formula & symmetry & system & functional & atomic volume [A^3/atom] \\
\hline
intermetallic Mn$_5$Pt$_4$Au & P4/mmm & ferromagnetic (110) planes stacked antiferromagnetically & GGA-PBEsol & 14.2 \\
In$_2$Al$_2$SeS$_3$ & C2/m & C2/m atomic arrangement with 40% mixed pairs & GGA-PBEsol & 25.7 \\